With DFT-PBEsol, we obtain for chi-Co3W (+3% biaxial strain in the (10-10) plane) (remark: without LO-TO splitting) a highest Γ-point phonon frequency of 298 cm^-1.
With DFT (r2SCAN), we obtain for CaNi4O8 (space group R-3m) (-1% uniaxial strain along [0001]) (remark: without LO-TO splitting) a highest Γ-point phonon frequency of 642 cm^-1.
Calculations on Li2YBiTe4 (space group P2/m) with hybrid DFT (HSE06) (remark: without LO-TO splitting) yield a highest Γ-point phonon frequency of 209 cm^-1.
With PET-OMAD-S (machine-learned potential), we obtain for B4NP2As (space group Pmm2, No. 25) (remark: without LO-TO splitting) a highest Γ-point phonon frequency of 878 cm^-1.
Calculations on Mn2Sr2OS2F2 (space group I4/mmm, No. 139) with DFT (r2SCAN) (remark: without LO-TO splitting) yield a highest Γ-point phonon frequency of 485 cm^-1.
With HSE06+D3(BJ), we obtain for In2SnSi3O11 (space group P1) (remark: without LO-TO splitting) a highest Γ-point phonon frequency of 1130 cm^-1.
Calculations on NbLaBa2O6 (space group C2/m, No. 12) (-2% uniaxial strain along [100]) with hybrid DFT (HSE06) (remark: without LO-TO splitting) yield a highest Γ-point phonon frequency of 783 cm^-1.
Calculations on Cu3Au (space group Pmmm, No. 47) with DFT-PBEsol (remark: without LO-TO splitting) yield a highest Γ-point phonon frequency of 230 cm^-1.
Calculations on GaAlTe3 (space group Cc, No. 9) (+1% biaxial strain in the (100) plane) with DFT (r2SCAN) (remark: without LO-TO splitting) yield a highest Γ-point phonon frequency of 335 cm^-1.
With MACE-MPA-0 (machine-learned potential), we obtain for CuPSe (space group Pmn21) (remark: without LO-TO splitting) a highest Γ-point phonon frequency of 301 cm^-1.
With HISS, we obtain for PdLaGe2Si (space group I4mm, No. 107) (remark: without LO-TO splitting) a highest Γ-point phonon frequency of 334 cm^-1.
Calculations on Al2SnSe (space group I-42d) (+1% biaxial strain in the (110) plane) with DFT (r2SCAN) (remark: without LO-TO splitting) yield a highest Γ-point phonon frequency of 344 cm^-1.
Calculations on Ru3NbSi4 (space group R3, No. 146) with DFT (r2SCAN) (remark: without LO-TO splitting) yield a highest Γ-point phonon frequency of 434 cm^-1.
Calculations on ordered Cu2ZnSnSe3.5S0.5 (space group P1, No. 1) (at 3 GPa) with PET-MAD-S 1.6 (machine-learned potential) (remark: without LO-TO splitting) yield a highest Γ-point phonon frequency of 313 cm^-1.
With DFT (r2SCAN), we obtain for ZnV5 (space group Cmmm, No. 65) (remark: without LO-TO splitting) a highest Γ-point phonon frequency of 308 cm^-1.
With DFT-PBEsol, we obtain for Co3Si (space group Pm-3m) (remark: without LO-TO splitting) a highest Γ-point phonon frequency of 351 cm^-1.